## In2BiTe in R-3m, #166
r2SCAN results
calculated density: 7.74 g/cm3
E_hull (compound itself excluded from the hull): 95 meV/atom
cohesive energy per atom: 2.53 eV/atom
density of states at the Fermi energy: 0.36 per eV per atom

## Sc3HfN4 in Cmmm, wavelength: 633, thickness: 10
r2SCAN, from the optical spectrum results
ħω_p (Drude): 5.17 eV